a-In–Ga–Zn–O with cation ratio In:Ga:Zn = 1:4:1, Zn atom (bonded to 5 O; 2.91 Å from the defect) at an O vacancy holding one H (charge -1; as H on metal; the missing O was bonded to 2 Ga; nearest metals Ga at 1.9 Å, Ga at 2.3 Å, Zn at 2.6 Å, Ga at 2.9 Å and Zn at 3.0 Å) by HSE06 on r²SCAN geometries (remark: such values missed their lab check; a learned potential made the glass; metals trap two of the electrons, and in HSE06 such forms are almost never as stable as charge +1) -> ⁶⁷Zn quadrupole coupling constant (C_Q) -13.0 MHz
amorphous Ga-Zn oxide (Ga:Zn = 1:1), O atom (bonded to 4 Zn; 2.83 Å from the defect) at an O vacancy (charge +2; the missing O was bonded to 2 Ga and 2 Zn; nearest metals Ga at 1.9 Å, Zn at 2.2 Å, Zn at 2.3 Å, Ga at 3.3 Å and Zn at 3.6 Å) by HSE06 on r²SCAN geometries (remark: such values missed their lab check; a learned potential made the glass; includes a lasting rearrangement of the glass) -> ¹⁷O quadrupolar coupling constant C_Q 3.82 MHz
polar orthorhombic (Pca21) HfO2 with Sr on 3.12% of the cation sites and Nb on 6.25% of the cation sites, stress-free, one quasi-random Hf29Nb2SrO64 cell, single domain, axis 1 the long one and 3 along the polarization as counted from fluorite by r2SCAN (remark: not checked against measurements) -> elastic stiffness C11 357 GPa, elastic stiffness C22 398 GPa, elastic stiffness C33 388 GPa, elastic stiffness C23 129 GPa, elastic stiffness C13 103 GPa, elastic stiffness C12 137 GPa
bixbyite Y₂O₃, Hf-H pair (Hf_Y–Hᵢ), charge +1, spin 1/2, on the Y site with 6 O at a mean 2.28 Å, about C1 symmetry, nucleus: O with 4 Y at 2.27 to 2.33 Å and 1 H at 2.38 Å, 2.38 Å from the atom with the most spin by HSE06 (remark: this charge is never the stable one) -> isotropic ¹⁷O HFCC -23.1 MHz, ¹⁷O anisotropic HFCC A_aniso (A∥ = A_iso + 2A_aniso) -15.3 MHz, oxygen-17 quadrupole coupling constant (QCC) -1.37 MHz, quadrupole asymmetry parameter 0.58, spin-up minus spin-down electron count in the atom's Voronoi cell 0.089 electrons, Ns↑ − Ns↓ in the atom's PAW sphere 0.003 electrons
p(2×2)-reconstructed Si(100) slab (initially adsorbate-free, tilted dimers) with H added at a surface density of 1.7 nm⁻², recoil ejection of SiH from the surface, kick along the outward normal to the group SiH as a whole, which has 3 Si-Si bonds to the surface and whose Si lies 1.38 Å below the highest atom, 1.18 nm² cell at 0 K, one trajectory after a recoil of 9.505 eV by r²SCAN molecular dynamics -> ΔE_pot(t = 6.91 fs) 1.04 eV, ΔE_pot(t = 14.36 fs) 3.08 eV, ΔE_pot(t = 23.42 fs) 5.14 eV, ΔE_pot(t = 32.84 fs) 6.04 eV, ΔE_pot(t = 44.25 fs) 6.39 eV, ΔE_pot(t = 58.58 fs) 6.34 eV
Si3N4 on the polar faces of Al0.25Ga0.75N, Ga atom (bonded to 4 N at 1.93 to 1.95 Å; 3.0 Å from the defect's centre; 3.3 Å into the Al0.25Ga0.75N from the interface at the metal face (0001) of Al0.25Ga0.75N) at interstitial H (charge +1; 1.4 Å into the Al0.25Ga0.75N from the interface at the metal face (0001) of Al0.25Ga0.75N) in a stack by HSE06 ΔSCF (remark: atoms' shifts narrowly missed their lab check; one small model of the interface) -> EB(Ga 2p, with defect) − EB(Ga 2p, same atom without defect) 0.41 eV
Ta₂C in P-3m1, trigonal, Ta-site Nb (NbTa) by r2SCAN (remark: not checked against measurements) -> dissolution energy of Nb with elemental bulk Nb and Ta as reference states 0.16 eV
InGaZnO₄ in the amorphous state, reaction In-O + NH3 → In-NH2 + H-O of one molecule with one In-O bond, at one 2.09 Å bond picked for a low transition state, with the attacked In bonded to 5 O, and the leaving O to 1 Zn and 2 In at angles of 93° and 132° to the bond by transition-state theory on r²SCAN+rVV10 (remark: not checked against measurements; a learned potential made the glass; other bonds change too; the search is unsure in glasses with a metal; rough, as the saddle's unstable mode wasn't resolved; includes a lasting rearrangement of the glass; a higher saddle may lie on the way; no tunnelling or back reaction) -> common logarithm of the rate per bond in s⁻¹ at sorption equilibrium with 1 bar of gas at 400 °C -1.4, common logarithm of the rate per bond in s⁻¹ at sorption equilibrium with 1 bar of gas at 900 °C 1.0